First-principles data

Calculations on substitutional phosphorus on the arsenic site (PAs) (site 4 of 4) in ordered In0.75Ga0.25As (Pm) (1-in-16 replacement) with HSE06 (remark: doubtful: it includes the strain energy of another functional's geometry) yield a substitution energy E_sub of 0.0 eV. With r²SCAN, we obtain for Zr substituting for Sc (next to 2 As and 3 S) in Sc8As4S3 (C2/m) (1 in 16) a density of states within about 0.4 eV of the Fermi energy of 0.407 states/eV per atom. With r²SCAN, we obtain for InLu2Ni2(100) (P4/mbm) (10.8-Å-thick slab) a surface energy σ of 1.5 J/m2. With HISS, we obtain for InIr2Mg(110) (Fm-3m) (8.9-Å-thick slab) (remark: doubtful) a density of states within about 0.2 eV of the Fermi energy of 0.347 states/eV per atom. With PET-MAD-S 1.6 (machine-learned potential), we obtain for YZn6Zr5 (Immm) a lowest zone-center optical phonon frequency (negative if imaginary) of 46.01 cm-1. With LAK, we obtain for Al2AsInP2(010) (Cm) (10.0-Å-thick slab) a CBM depth below vacuum of 4.1 eV. With PBEsol, we obtain for Cu2HgSiSe2Te2 (Fmm2) a formation energy from the elements of -0.2 eV atom⁻¹. With SevenNet-0 (machine-learned potential), we obtain for neutral antisite titanium on the rhodium sublattice (TiRh) (site 2 of 3) in Rh5ScTi4 (P4/mmm) (40-atom supercell, elemental reference states) a formation enthalpy of 1.5 eV. Calculations on a neutral Se vacancy (3-fold site) in a sheet of YHSe2 (32-atom cell) with r²SCAN yield an out-of-plane distance between the outermost atoms of 6.726 Å, an avg. 1NN radial relaxation around the defect (+ outward, − inward) of -1.444 Å and a largest host-atom relaxation distance of 1.787 Å. Calculations on In substituting for Pd in L12 PdCu3 (Pm-3m) (1 in 8) with r²SCAN yield a substitution energy E_sub of 0.2 eV. With SevenNet-0 (machine-learned potential), we obtain for B8MnV5 (C2) a Voigt–Reuss–Hill shear modulus of 102.0 GPa, a Young's modulus E in the Hill approximation of 270.1 GPa, an ω_max(Γ) of the simulation cell of 794.1 cm-1, a mixing enthalpy with respect to Immm Mn3B4 and Immm V3B4 of -10.27 meV/atom, a Poisson's ratio ν_H in the Hill approximation of 0.324 and a longitudinal wave velocity of the polycrystalline aggregate of 8.356 km/s. Calculations on substitutional barium on the strontium site (BaSr) in O6RuSr2Ti (Fm-3m) (1-in-8 replacement) with HISS (remark: doubtful) yield a density of states within about 0.4 eV of the Fermi energy of 0.001 states/eV per atom. With AM05, we obtain for a neutral Sc vacancy (site 3 of 3) in Sc5N4 (R-3m) (36-atom cell) a density of states within about 0.4 eV of the Fermi energy of 0.245 states/eV per atom. With SG4, we obtain for HgPt (P4/mmm) (remark: doubtful: it includes the strain energy of another functional's geometry) a formation energy from the elements of 0.0 eV atom⁻¹. With r²SCAN, we obtain for Ti2GaC (R3m) a formation energy from the elements of -0.9 eV atom⁻¹. Calculations on the (11-20) surface of KRhF6 (R-3m) (11.3 Å film) with TASK yield a density of states within about 0.2 eV of the Fermi energy of 0.863 states/eV per atom, a degree of spin polarisation around E_F of -100 % and a maximum site-projected spin moment of 1.302 μ_B. Calculations on Li substituting for Si (site 1 of 2) in SiO2 (C2/m) (1 in 12) with TM yield a total spin magnetic moment of the cell of 1 μ_B and a maximum site-projected spin moment of 0.342 μ_B. Calculations on Al3FeMn2(110) (P4/mmm) (4.0-Å-thick slab) with r²SCAN yield a net spin moment of 1.5 μB per atom. Calculations on BiSbSTeSe (Cm) with PET-OMat-S+D3(BJ) (machine-learned potential) yield a bulk modulus of 32 GPa. Calculations on S3Se5Sn2TaTi (Pm) with r2SCAN+rVV10 yield a calculated E_g of 0.0 eV. With HSE06, we obtain for Al2AsGa4Sb5(100) (C2) (12.8-Å-thick slab) a CBM depth below vacuum of 4.0 eV. With r²SCAN, we obtain for substitutional cadmium on the silver site (CdAg) in Ag2Br4LiRb (I222) (1-in-8 replacement) a lattice parameter a of 7.259 Å, a b of 7.645 Å, a c-axis lattice parameter of 8.543 Å, a ⟨d⟩ from the doped site to its 2 NNs of 2.821 Å and a volumetric strain based on volume per atom of -0.432 %. With r²SCAN, we obtain for the (010) surface of In5AsSb4 (Imm2) (11.4 Å film) a surface energy σ of 0.5 J/m2. Calculations on ScInN2 (P3m1) with PET-MAD-S 1.6 (machine-learned potential) yield a mean atomic volume of 15 A^3/atom. With PET-OMat-S (machine-learned potential), we obtain for Ba2O6SnTi (Fm-3m) a Voigt–Reuss–Hill shear modulus of 89.44 GPa, a Young's modulus E in the Hill approximation of 222.6 GPa, a mixing enthalpy with respect to P4mm BaTiO3 and P4mm BaSnO3 of -2.150 meV/atom, a Poisson's ratio ν_H in the Hill approximation of 0.244, a longitudinal wave velocity of the polycrystalline aggregate of 6.419 km/s and a polycrystalline transverse sound velocity of 3.733 km/s. Calculations on ordered Hf0.25Ti0.75O2 (Cm) with HSE06 yield a calculated largest spacing between adjacent energy levels near the Fermi level of 3.785 eV and a calculated HOMO-LUMO gap of 3.785 eV. Calculations on substitutional manganese on the titanium site (MnTi) in L12 Pd3Ti (1-in-8 replacement) with PET-OMat-S (machine-learned potential) yield a substitution energy E_sub of 1.2 eV. Calculations on Ge4Ta3Ti3 (Amm2) with PET-OMat-S (machine-learned potential) yield a formation energy from the elements of -0.5 eV atom⁻¹. With mBEEF, we obtain for neutral antisite titanium on the tantalum sublattice (TiTa) in HfN4TaTi2 (Pmm2) (cell size N_atoms = 32) a density of states within about 0.4 eV of the Fermi energy of 0.392 states/eV per atom. With r²SCAN, we obtain for the (111) surface of cubic diamond (C) (10.3 Å slab, dangling bonds saturated with H) a valence band maximum below the vacuum level of 3.6 eV. With DD-RSH-CAM, we obtain for a neutral F vacancy in ZrVO4F (C2/m) (28-atom cell) a calculated largest spacing between adjacent energy levels near the Fermi level of 3.067 eV, a total spin magnetic moment of the cell of 1 μ_B and a maximum site-projected spin moment of 0.461 μ_B. Calculations on neutral antisite calcium on the platinum sublattice (CaPt) (8-fold site) in AgCa4Pt3 (R-3m) (32-atom supercell, elemental reference states) with r2SCAN+SOC (remark: doubtful: it includes the strain energy of another functional's geometry) yield a formation enthalpy of 2.1 eV.